bare copper(111), reaction [C6H6N]* + TaCl5 → Cl* + [C6H6N]TaCl4 at a full inhibitor layer of aniline (bound by aniline → C6H6N* + ½ H2; 5.4 per nm²), less one molecule per cell,, 1.48 nm² cell | rev-vdW-DF2//r2SCAN+rVV10 (remark: not checked against measurements) | ΔE<sub>r</sub> for non-interacting reactants going to non-interacting products: -0.78 eV
(101)-oriented α-cristobalite SiO<sub>2</sub> with surface concentrations of 2.4 × 10¹⁴ OSi(CH3)3/cm² and 2.4 × 10¹⁴ OH/cm², Si atom (in F3Si; bonded to 3 F, and to C of the surface) of reacted SiF4 (split into CH3F3Si (with CH3 from the slab, with no bond to the surface) and F (on Si)), coverage 0.61 per nm² | r2SCAN on r2SCAN+rVV10 geometries (remark: one of several forms of this termination; other products may be lower) | ground-state Bader charge of Si: 3.12 e | Bader atomic charge q(Si) in the core-hole final state, hole charge counted: 3.00 e | core-hole-induced increase in the adsorbate's Bader electron count (overestimates CT): 0.73
a-InGaZnO<sub>4</sub> (low density, 5.53 g/cc), O atom (bonded to 1 In and 3 Zn; to 2 In and 3 Zn without the defect; 3.66 Å from the defect) at an O vacancy (charge +2; the missing O was bonded to 1 In, 1 Ga and 1 Zn; nearest metals Ga at 2.0 Å, Zn at 2.1 Å, In at 2.3 Å, Ga at 2.6 Å and Ga at 3.3 Å) | HSE06 on r2SCAN geometries (remark: such values missed their lab check; a learned potential made the glass; includes a lasting rearrangement of the glass) | ¹⁷O quadrupole coupling constant (C_Q): -4.05 MHz
the reaction MoOCl4(g) + 2 NH3(g) → Mo(s) + N2(g) + 4 HCl(g) + H2O(g) | ωB97M-V with measured sublimation enthalpies (remark: this method missed its lab check) | ΔH_298K for the reaction: -0.10 eV
N<sub>2</sub>O on unpassivated RuAl(110), coverage 1.00 per nm², intact | r2SCAN+rVV10 (remark: at best metastable, as a reacted form is lower in r2SCAN+rVV10) | adsorbate charge state from Bader charge analysis (net charge, electron gain negative): -0.82 e | change in work function on adsorption (ΔΦ): 0.50 eV
Si(001)-(2×1):H surface with SB steps of the rebonded type, bare only at the reaction site, reaction SiHCl3(g) → SiHCl2* + Cl* (dissociative adsorption; SiHCl2 goes to the Ge atom and Cl to the Si atom) at two neighbouring rebonded atoms at a step's foot (bare Si and bare Ge), 4.73 nm² cell | r2SCAN+rVV10 | zero-point correction to E<sub>a</sub> from the adsorbed state: -0.02 eV | ΔZPE of the transition state relative to the separated reactants: -0.02 eV | ZPE(adsorbed state before reaction) − ZPE(separated reactants): 0.00 eV | ZPE contribution to the overall reaction energy, from the separated reactants to the product: 0.02 eV
gaseous ZnCl(NH3), name: amminechlorozinc | ωB97M-V//ωB97X-D3(BJ) (remark: not checked against measurements) | adiabatic ionization energy: 6.08 eV
InAs (F-43m) with Zn on 1.56% of the In sites (2.8×10²⁰ cm⁻³), periodic array of neutral dopants, at the undoped r2SCAN+rVV10 lattice, no spin-orbit coupling | TASK on r2SCAN geometries (remark: not checked against measurements) | Fermi level penetration into the valence band (rigid bands of the pure host, same hole density): 0.119 eV | DOS at the Fermi level in the rigid-band approximation (undoped host, same hole density): 3.6e+21 per eV per cm³
second intermediate in the aqueous cleavage of the Si-N bond of Si(NH2)2(OH)-NHSiH3 (a cluster model of silicon nitride) by HF2⁻ with NH4⁺, 3 further explicit waters, etchant at 1 mol/L, its parts already together, associative path; at this point: adduct | B3LYP-D4/C-PCM | Si–N distance to the leaving group: 1.718 Å | Si–F bond distance (new bond): 1.713 Å | angle of the new bond relative to the bond to the leaving group: 91 °
monoclinic (P21/c) ZrO2 with Ti on 6.25% of the cation sites, clamped to the polar phase's (001) plane at +1% biaxial strain, in its own lowest orientation, one quasi-random Zr30Ti2O64 cell | r2SCAN+rVV10 | monoclinic β angle: 99.0 ° | volume per cation site: 34.86 Å^3 | in-plane film stress, averaged over the two in-plane directions (tensile > 0): 3.8 GPa
dissociative attachment process e + InCl<sub>2</sub>(OH<sub>2</sub>) → Cl⁻ + InCl(OH<sub>2</sub>) in the gas phase | ωB97M-V//ωB97X-D3(BJ) (remark: not checked against measurements) | 0 K thermochemical limit for the reaction: -1.45 eV
β-Si<sub>3</sub>N<sub>4</sub>(0001) with surface densities of 6.0 nm⁻² for NH<sub>2</sub> and 6.0 nm⁻² for NH, gain peak (mostly the bend of NH bonded to two Si) in the infrared difference spectrum (after less before, reacting groups only, field normal to the surface, 20 cm-1 line width) of the step N-H* + Hf(NEtMe)4 → N-Hf(NEtMe)3* + HNEtMe, 1.5 nm² cell | r2SCAN+rVV10 (remark: not checked against measurements; the product may have lower forms) | integrated absorption intensity A gained per cell, as for one IR line of equal height: 27 km/mol
polar orthorhombic Hf<sub>0.5</sub>Zr<sub>0.5</sub>O<sub>2</sub> (space group Pca2_1) with 6.25% of the cations replaced by La and 3.12% of the anions replaced by F, stress-free, one quasi-random Hf15Zr15La2O62F2 cell, uniform polarization reversal with the polar and spacer layers swapping roles | r2SCAN+rVV10 | mean displacement of the anion sublattice relative to the cation sublattice: 0.548 Å | path-averaged effective charge of an anion: -1.91 e
amorphous 1:4:1 indium-gallium-zinc oxide, In atom (bonded to 5 O; 2.84 Å from the defect) at an O vacancy (charge +2; the missing O was bonded to 3 Ga; nearest metals Ga at 1.8 Å, Ga at 2.1 Å, Ga at 2.3 Å, In at 2.8 Å and Ga at 3.3 Å) | LAK on r2SCAN geometries (remark: such values missed their lab check, which had only other elements; a learned potential made the glass; includes a lasting rearrangement of the glass) | ¹¹⁵In quadrupolar coupling constant C_Q: -94 MHz
gaseous RuCpMe(CO)⁺, doublet, cation of: carbonyl(cyclopentadienyl)(methyl)ruthenium | ωB97X-D3(BJ) | zero-point energy E<sub>ZP</sub>: 3.551 eV
interstitial O in amorphous In-Ga oxide (In:Ga = 1:1), at a site where it rests at charge 0 as a peroxide ion, with O bonded to Ga at 2.00 Å, In at 2.16 Å, and O bonded to In at 2.22 Å, In at 2.34 Å, In at 2.53 Å, Fermi level at the conduction band minimum, against ½O2 | DD-PBE0 (remark: a learned potential made the glass; not checked against measurements, and a related check on crystals missed; one site in one model) | energy required to form the defect in charge state 0: 1.09 eV | energy required to form the defect in charge state -2: -1.58 eV